Relaxed structures from a DFT study of Fe on Mo's site at the ⟨100⟩ edge dislocation in Mo (Im-3m)

They can include metastable forms and reference structures, such as a clean host or a free molecule. Learned potentials proposed many of the starting structures, and made any amorphous part.

The defect in the dipole's cell (FeMo587), relaxed in PBEsol with the first 380 atoms held:
588
Lattice="33.1361 0 0 0.0801 30.9729 2.2131 0 0 8.8525" pbc="T T T"
Mo 2.434 0.115 2.214
Mo 15.677 0.063 2.215
Mo 5.752 0.269 2.214
Mo 12.323 0.321 2.215
Mo 9.05 0.395 2.215
Mo 23.997 1.814 2.214
Mo 20.755 1.873 2.214
Mo 27.247 1.895 2.215
Mo 30.522 2.029 2.214
Mo 17.471 2.063 2.214
Mo 0.67 2.172 2.214
Mo 3.99 2.324 2.214
Mo 14.122 2.3 2.215
Mo 7.349 2.524 2.214
Mo 10.694 2.629 2.215
Mo 22.416 4.029 2.215
Mo 25.617 4.036 2.215
Mo 19.206 4.133 2.215
Mo 28.83 4.128 2.214
Mo 15.973 4.303 2.215
Mo 32.056 4.253 2.214
Mo 2.166 4.386 2.214
Mo 5.458 4.538 2.214
Mo 12.685 4.525 2.216
Mo 8.857 4.796 2.215
Mo 24.039 6.228 2.215
Mo 20.884 6.273 2.215
Mo 27.196 6.273 2.215
Mo 17.724 6.394 2.215
Mo 30.359 6.372 2.214
Mo 0.39 6.494 2.215
Mo 3.573 6.622 2.215
Mo 11.289 6.626 2.218
Mo 14.548 6.554 2.215
Mo 6.757 6.777 2.215
Mo 19.416 8.543 2.215
Mo 22.511 8.459 2.215
Mo 25.614 8.457 2.215
Mo 28.721 8.528 2.214
Mo 31.82 8.642 2.214
Mo 16.344 8.687 2.215
Mo 1.76 8.773 2.214
Mo 13.34 8.846 2.216
Mo 4.787 8.926 2.214
Mo 7.712 9.121 2.216
Mo 10.466 9.086 2.216
Mo 21.018 10.728 2.215
Mo 24.078 10.677 2.214
Mo 27.144 10.715 2.214
Mo 30.202 10.817 2.214
Mo 17.98 10.856 2.215
Mo 0.104 10.951 2.214
Mo 14.979 11.032 2.215
Mo 3.113 11.105 2.214
Mo 12.019 11.245 2.215
Mo 6.087 11.284 2.215
Mo 9.059 11.44 2.216
Mo 31.664 13.139 2.214
Mo 1.531 13.295 2.214
Mo 13.554 13.409 2.215
Mo 4.524 13.46 2.214
Mo 7.526 13.598 2.215
Mo 10.556 13.59 2.215
Mo 33.128 15.487 2.214
Mo 2.993 15.645 2.214
Mo 6.005 15.781 2.215
Mo 9.036 15.83 2.215
Mo 12.066 15.757 2.214
Mo 1.456 17.835 2.215
Mo 4.477 17.969 2.215
Mo 10.555 18.044 2.214
Mo 7.514 18.054 2.215
Mo 2.918 20.157 2.215
Mo 5.977 20.26 2.215
Mo 9.043 20.297 2.214
Mo 1.3 22.333 2.214
Mo 4.4 22.446 2.214
Mo 7.506 22.517 2.214
Mo 10.61 22.515 2.213
Mo 2.761 24.602 2.214
Mo 5.925 24.702 2.214
Mo 9.081 24.747 2.214
Mo 1.064 26.721 2.214
Mo 4.29 26.847 2.214
Mo 7.504 26.938 2.214
Mo 10.705 26.945 2.214
Mo 32.45 28.802 2.214
Mo 2.599 28.945 2.214
Mo 5.874 29.08 2.214
Mo 12.366 29.101 2.214
Mo 9.124 29.161 2.214
Mo 30.687 30.859 2.214
Mo 0.778 0.038 4.427
Mo 4.091 0.192 4.427
Mo 13.983 0.196 4.428
Mo 7.407 0.346 4.428
Mo 10.68 0.395 4.428
Mo 22.375 1.824 4.427
Mo 25.617 1.842 4.427
Mo 19.115 1.961 4.427
Mo 28.881 1.958 4.428
Mo 32.161 2.1 4.427
Mo 2.322 2.247 4.427
Mo 15.801 2.174 4.428
Mo 5.661 2.414 4.427
Mo 12.339 2.514 4.428
Mo 9 2.595 4.428
Mo 24.013 4.018 4.428
Mo 20.811 4.069 4.428
Mo 27.222 4.077 4.428
Mo 17.583 4.215 4.428
Mo 30.44 4.188 4.428
Mo 0.538 4.319 4.428
Mo 14.342 4.405 4.428
Mo 3.791 4.456 4.427
Mo 7.144 4.661 4.428
Mo 10.455 4.899 4.429
Mo 22.459 6.238 4.428
Mo 25.615 6.241 4.428
Mo 19.301 6.326 4.428
Mo 28.774 6.317 4.427
Mo 31.938 6.432 4.428
Mo 16.128 6.475 4.428
Mo 1.97 6.557 4.427
Mo 12.932 6.615 4.43
Mo 5.148 6.69 4.428
Mo 8.415 6.878 4.427
Mo 24.06 8.447 4.428
Mo 20.96 8.493 4.428
Mo 27.167 8.486 4.428
Mo 17.872 8.609 4.428
Mo 30.271 8.582 4.427
Mo 0.225 8.705 4.427
Mo 3.281 8.844 4.428
Mo 14.824 8.769 4.429
Mo 11.86 8.926 4.429
Mo 6.259 9.002 4.428
Mo 9.098 9.301 4.43
Mo 22.546 10.692 4.428
Mo 25.611 10.685 4.427
Mo 19.496 10.786 4.428
Mo 28.675 10.76 4.427
Mo 16.474 10.94 4.428
Mo 31.725 10.88 4.427
Mo 1.613 11.026 4.427
Mo 13.495 11.123 4.428
Mo 4.602 11.191 4.428
Mo 7.555 11.398 4.428
Mo 10.557 11.389 4.429
Mo 30.156 13.068 4.427
Mo 0.031 13.216 4.427
Mo 15.046 13.31 4.428
Mo 3.028 13.378 4.427
Mo 6.022 13.54 4.428
Mo 12.062 13.508 4.428
Mo 9.043 13.622 4.428
Mo 31.628 15.407 4.428
Mo 1.492 15.567 4.427
Mo 4.498 15.715 4.428
Mo 7.518 15.821 4.428
Mo 10.553 15.811 4.428
Mo 33.089 17.759 4.428
Mo 2.965 17.906 4.428
Mo 5.994 18.022 4.428
Mo 12.071 18.002 4.427
Mo 9.035 18.062 4.428
Mo 1.396 20.094 4.428
Mo 4.446 20.214 4.428
Mo 7.51 20.289 4.427
Mo 10.575 20.283 4.427
Mo 2.85 22.392 4.428
Mo 5.954 22.488 4.427
Mo 9.06 22.527 4.427
Mo 1.182 24.542 4.427
Mo 4.346 24.657 4.427
Mo 7.506 24.734 4.427
Mo 10.661 24.736 4.427
Mo 32.583 26.655 4.427
Mo 2.68 26.786 4.427
Mo 5.898 26.898 4.427
Mo 12.31 26.905 4.427
Mo 9.107 26.956 4.427
Mo 30.798 28.727 4.428
Mo 0.96 28.874 4.427
Mo 4.24 29.016 4.427
Mo 14.005 29.014 4.428
Mo 7.503 29.132 4.427
Mo 10.745 29.151 4.428
Mo 29.029 30.782 4.428
Mo 32.342 30.936 4.427
Mo 2.434 0.115 6.641
Mo 15.677 0.063 6.641
Mo 5.753 0.269 6.64
Mo 12.323 0.321 6.641
Mo 9.05 0.395 6.641
Mo 23.997 1.814 6.641
Mo 20.755 1.873 6.64
Mo 27.247 1.895 6.641
Mo 30.522 2.029 6.641
Mo 17.471 2.063 6.641
Mo 0.67 2.172 6.641
Mo 3.99 2.324 6.64
Mo 14.122 2.3 6.641
Mo 7.349 2.524 6.641
Mo 10.694 2.629 6.641
Mo 22.416 4.029 6.641
Mo 25.617 4.036 6.641
Mo 19.206 4.133 6.641
Mo 28.83 4.128 6.641
Mo 15.973 4.303 6.641
Mo 32.056 4.253 6.641
Mo 2.166 4.386 6.641
Mo 5.458 4.538 6.64
Mo 12.685 4.525 6.642
Mo 8.857 4.797 6.641
Mo 24.039 6.228 6.641
Mo 20.884 6.273 6.641
Mo 27.196 6.273 6.641
Mo 17.724 6.394 6.641
Mo 30.359 6.372 6.64
Mo 0.39 6.494 6.641
Mo 3.573 6.622 6.641
Mo 11.289 6.626 6.643
Mo 14.548 6.554 6.642
Mo 6.757 6.777 6.641
Mo 19.416 8.543 6.641
Mo 22.511 8.459 6.641
Mo 25.614 8.457 6.641
Mo 28.721 8.528 6.641
Mo 31.82 8.642 6.64
Mo 16.344 8.687 6.642
Mo 1.76 8.773 6.64
Mo 13.34 8.846 6.643
Mo 4.787 8.926 6.641
Mo 7.712 9.121 6.642
Mo 10.466 9.086 6.643
Mo 21.018 10.728 6.641
Mo 24.078 10.677 6.641
Mo 27.144 10.715 6.64
Mo 30.202 10.817 6.64
Mo 17.98 10.856 6.641
Mo 0.104 10.951 6.64
Mo 14.979 11.032 6.641
Mo 3.113 11.105 6.64
Mo 12.019 11.245 6.641
Mo 6.087 11.284 6.641
Mo 9.059 11.44 6.642
Mo 31.664 13.139 6.64
Mo 1.531 13.295 6.64
Mo 13.554 13.409 6.641
Mo 4.524 13.46 6.64
Mo 7.526 13.598 6.641
Mo 10.556 13.59 6.641
Mo 33.128 15.487 6.64
Mo 2.993 15.645 6.641
Mo 6.005 15.781 6.641
Mo 9.036 15.83 6.641
Mo 12.066 15.757 6.641
Mo 1.456 17.835 6.641
Mo 4.477 17.969 6.641
Mo 10.555 18.044 6.64
Mo 7.514 18.054 6.641
Mo 2.918 20.157 6.641
Mo 5.977 20.26 6.641
Mo 9.043 20.297 6.64
Mo 1.3 22.333 6.641
Mo 4.4 22.446 6.641
Mo 7.506 22.517 6.64
Mo 10.61 22.515 6.64
Mo 2.761 24.602 6.641
Mo 5.925 24.702 6.64
Mo 9.081 24.747 6.64
Mo 1.064 26.721 6.64
Mo 4.29 26.847 6.64
Mo 7.504 26.938 6.64
Mo 10.705 26.945 6.64
Mo 32.45 28.802 6.641
Mo 2.599 28.945 6.64
Mo 5.874 29.08 6.64
Mo 12.366 29.101 6.641
Mo 9.124 29.161 6.64
Mo 30.687 30.859 6.641
Mo 0.778 0.038 8.854
Mo 4.091 0.192 8.854
Mo 13.983 0.196 8.854
Mo 7.407 0.346 8.854
Mo 10.68 0.395 8.855
Mo 22.375 1.824 8.854
Mo 25.617 1.842 8.854
Mo 19.115 1.961 8.854
Mo 28.881 1.958 8.855
Mo 32.161 2.1 8.854
Mo 2.322 2.247 8.854
Mo 15.801 2.174 8.855
Mo 5.661 2.414 8.854
Mo 12.339 2.514 8.855
Mo 9 2.595 8.855
Mo 24.013 4.018 8.855
Mo 20.811 4.069 8.854
Mo 27.222 4.077 8.854
Mo 17.583 4.215 8.854
Mo 30.44 4.188 8.854
Mo 0.538 4.319 8.854
Mo 14.341 4.405 8.855
Mo 3.791 4.456 8.854
Mo 7.144 4.661 8.855
Mo 10.456 4.897 8.856
Mo 22.459 6.238 8.855
Mo 25.615 6.241 8.855
Mo 19.301 6.326 8.855
Mo 28.774 6.317 8.854
Mo 31.938 6.432 8.855
Mo 16.128 6.475 8.855
Mo 1.97 6.557 8.854
Mo 12.932 6.615 8.857
Mo 5.148 6.69 8.855
Mo 8.415 6.878 8.854
Mo 24.06 8.447 8.855
Mo 20.96 8.493 8.855
Mo 27.167 8.486 8.854
Mo 17.872 8.609 8.855
Mo 30.271 8.582 8.854
Mo 0.225 8.705 8.854
Mo 3.281 8.844 8.854
Mo 14.824 8.769 8.856
Mo 11.86 8.926 8.856
Mo 6.259 9.002 8.855
Mo 9.098 9.301 8.856
Mo 22.546 10.692 8.854
Mo 25.611 10.685 8.854
Mo 19.496 10.786 8.855
Mo 28.675 10.76 8.854
Mo 16.474 10.94 8.855
Mo 31.725 10.88 8.854
Mo 1.613 11.026 8.854
Mo 13.495 11.123 8.855
Mo 4.602 11.192 8.854
Mo 7.555 11.398 8.854
Mo 10.557 11.389 8.855
Mo 30.156 13.068 8.854
Mo 0.031 13.216 8.854
Mo 15.046 13.31 8.855
Mo 3.028 13.378 8.854
Mo 6.022 13.54 8.855
Mo 12.062 13.508 8.855
Mo 9.043 13.622 8.855
Mo 31.628 15.407 8.854
Mo 1.492 15.567 8.854
Mo 4.498 15.715 8.855
Mo 7.518 15.821 8.855
Mo 10.553 15.811 8.854
Mo 33.089 17.759 8.855
Mo 2.965 17.906 8.854
Mo 5.994 18.022 8.855
Mo 12.071 18.002 8.854
Mo 9.035 18.062 8.854
Mo 1.396 20.094 8.855
Mo 4.446 20.214 8.854
Mo 7.51 20.289 8.854
Mo 10.575 20.283 8.854
Mo 2.85 22.392 8.854
Mo 5.954 22.488 8.854
Mo 9.06 22.527 8.854
Mo 1.182 24.542 8.854
Mo 4.346 24.657 8.854
Mo 7.506 24.734 8.854
Mo 10.661 24.736 8.853
Mo 32.583 26.655 8.854
Mo 2.68 26.786 8.854
Mo 5.898 26.898 8.854
Mo 12.31 26.905 8.854
Mo 9.107 26.956 8.854
Mo 30.798 28.727 8.854
Mo 0.96 28.874 8.854
Mo 4.24 29.016 8.854
Mo 14.005 29.014 8.854
Mo 7.503 29.132 8.854
Mo 10.745 29.151 8.854
Mo 29.029 30.782 8.854
Mo 32.342 30.936 8.854
Mo 22.572 12.93 2.214
Mo 25.611 12.929 2.214
Mo 19.542 13.031 2.215
Mo 28.644 13.012 2.214
Mo 16.538 13.205 2.215
Mo 21.06 15.206 2.214
Mo 24.092 15.152 2.214
Mo 27.115 15.217 2.214
Mo 30.125 15.339 2.214
Mo 18.054 15.377 2.214
Mo 15.064 15.579 2.214
Mo 22.571 17.375 2.214
Mo 25.592 17.403 2.214
Mo 19.556 17.521 2.214
Mo 28.586 17.54 2.215
Mo 31.582 17.687 2.215
Mo 16.575 17.752 2.214
Mo 13.578 17.936 2.214
Mo 24.055 19.583 2.213
Mo 21.08 19.652 2.213
Mo 26.994 19.747 2.213
Mo 18.133 19.923 2.213
Mo 29.981 19.885 2.215
Mo 33.006 20.025 2.215
Mo 15.137 20.119 2.214
Mo 12.103 20.249 2.214
Fe 22.522 21.578 2.212
Mo 25.245 21.971 2.213
Mo 19.836 22.072 2.212
Mo 28.265 22.075 2.214
Mo 31.335 22.203 2.214
Mo 16.8 22.279 2.213
Mo 13.715 22.436 2.214
Mo 22.059 23.997 2.214
Mo 26.341 24.252 2.214
Mo 18.63 24.39 2.213
Mo 29.546 24.352 2.214
Mo 32.727 24.477 2.214
Mo 15.426 24.577 2.214
Mo 12.246 24.704 2.214
Mo 23.919 26.057 2.215
Mo 20.628 26.336 2.213
Mo 27.701 26.445 2.215
Mo 17.206 26.649 2.214
Mo 30.955 26.585 2.214
Mo 13.936 26.84 2.214
Mo 22.4 28.402 2.214
Mo 25.724 28.411 2.214
Mo 19.054 28.638 2.213
Mo 29.14 28.655 2.215
Mo 15.674 28.9 2.214
Mo 24.07 30.569 2.214
Mo 20.791 30.673 2.214
Mo 27.358 30.696 2.214
Mo 17.446 30.901 2.214
Mo 24.091 12.917 4.427
Mo 21.055 12.969 4.427
Mo 27.129 12.964 4.427
Mo 18.037 13.112 4.428
Mo 22.576 15.164 4.428
Mo 25.607 15.17 4.428
Mo 19.553 15.278 4.429
Mo 28.623 15.275 4.426
Mo 16.557 15.478 4.427
Mo 13.565 15.675 4.427
Mo 21.058 17.439 4.426
Mo 24.082 17.372 4.425
Mo 27.087 17.473 4.427
Mo 18.068 17.644 4.427
Mo 30.083 17.612 4.428
Mo 15.081 17.853 4.427
Mo 22.562 19.57 4.408
Mo 25.523 19.654 4.422
Mo 19.615 19.802 4.421
Mo 28.487 19.811 4.426
Mo 16.642 20.027 4.425
Mo 31.492 19.955 4.427
Mo 13.624 20.192 4.427
Mo 23.912 21.838 4.359
Mo 21.252 21.951 4.413
Mo 26.785 22.014 4.421
Mo 29.804 22.138 4.425
Mo 18.313 22.182 4.425
Mo 32.884 22.268 4.426
Mo 15.258 22.366 4.426
Mo 12.167 22.486 4.426
Mo 20.242 24.27 4.41
Mo 27.962 24.294 4.427
Mo 31.146 24.414 4.427
Mo 17.033 24.491 4.425
Mo 13.835 24.651 4.426
Mo 22.312 26.197 4.414
Mo 26.051 26.363 4.428
Mo 18.882 26.532 4.421
Mo 29.343 26.52 4.427
Mo 15.566 26.753 4.425
Mo 24.083 28.333 4.426
Mo 20.742 28.502 4.421
Mo 27.47 28.568 4.426
Mo 17.354 28.78 4.426
Mo 22.44 30.597 4.427
Mo 25.709 30.61 4.428
Mo 19.128 30.78 4.425
Mo 24.697 24.244 4.458
Mo 22.572 12.929 6.641
Mo 25.611 12.928 6.64
Mo 19.542 13.03 6.641
Mo 28.644 13.012 6.64
Mo 16.538 13.205 6.641
Mo 21.06 15.207 6.64
Mo 24.091 15.153 6.64
Mo 27.115 15.218 6.64
Mo 30.125 15.339 6.641
Mo 18.053 15.377 6.64
Mo 15.063 15.579 6.64
Mo 22.569 17.385 6.64
Mo 25.588 17.412 6.64
Mo 19.56 17.533 6.64
Mo 28.583 17.54 6.641
Mo 31.582 17.687 6.641
Mo 16.576 17.753 6.64
Mo 13.579 17.936 6.64
Mo 24.057 19.574 6.64
Mo 21.079 19.667 6.64
Mo 27.002 19.741 6.64
Mo 18.131 19.922 6.639
Mo 29.985 19.883 6.641
Mo 33.008 20.025 6.641
Mo 15.138 20.117 6.64
Mo 12.103 20.249 6.64
Mo 22.622 21.742 6.639
Mo 25.349 21.945 6.64
Mo 19.766 22.084 6.639
Mo 28.298 22.07 6.64
Mo 31.342 22.202 6.641
Mo 16.774 22.282 6.64
Mo 13.71 22.436 6.64
Mo 21.851 24.161 6.639
Mo 26.354 24.253 6.641
Mo 18.606 24.4 6.639
Mo 29.548 24.35 6.64
Mo 32.728 24.477 6.64
Mo 15.422 24.58 6.64
Mo 12.246 24.704 6.64
Mo 23.898 26.069 6.641
Mo 20.554 26.384 6.639
Mo 27.706 26.451 6.641
Mo 30.957 26.586 6.641
Mo 17.198 26.653 6.64
Mo 13.935 26.84 6.641
Mo 22.393 28.402 6.64
Mo 25.724 28.408 6.641
Mo 19.036 28.652 6.64
Mo 29.141 28.656 6.641
Mo 15.672 28.9 6.641
Mo 24.071 30.569 6.64
Mo 20.79 30.673 6.64
Mo 27.357 30.696 6.641
Mo 17.445 30.902 6.64
Mo 24.697 24.244 8.823
Mo 24.092 12.917 8.853
Mo 21.055 12.969 8.854
Mo 27.129 12.964 8.853
Mo 18.037 13.112 8.854
Mo 22.576 15.164 8.852
Mo 25.607 15.17 8.852
Mo 19.554 15.277 8.852
Mo 28.622 15.276 8.854
Mo 16.557 15.478 8.854
Mo 13.565 15.675 8.854
Mo 21.058 17.439 8.853
Mo 24.082 17.372 8.856
Mo 27.086 17.473 8.853
Mo 18.068 17.644 8.853
Mo 30.083 17.612 8.854
Mo 15.081 17.853 8.853
Mo 22.562 19.57 8.871
Mo 25.523 19.654 8.859
Mo 19.615 19.801 8.858
Mo 28.487 19.811 8.855
Mo 16.643 20.027 8.854
Mo 31.492 19.955 8.854
Mo 13.624 20.192 8.853
Mo 23.912 21.838 8.919
Mo 21.252 21.95 8.865
Mo 26.785 22.013 8.859
Mo 29.805 22.137 8.856
Mo 18.313 22.182 8.853
Mo 32.884 22.268 8.855
Mo 15.259 22.366 8.854
Mo 12.167 22.486 8.854
Mo 20.242 24.271 8.868
Mo 27.962 24.294 8.853
Mo 31.146 24.414 8.854
Mo 17.033 24.491 8.855
Mo 13.836 24.651 8.854
Mo 22.314 26.196 8.865
Mo 26.05 26.363 8.854
Mo 18.882 26.532 8.859
Mo 29.343 26.52 8.854
Mo 15.566 26.753 8.855
Mo 24.083 28.333 8.855
Mo 20.742 28.502 8.858
Mo 27.47 28.568 8.856
Mo 17.354 28.78 8.855
Mo 22.44 30.597 8.854
Mo 25.709 30.61 8.853
Mo 19.128 30.78 8.856
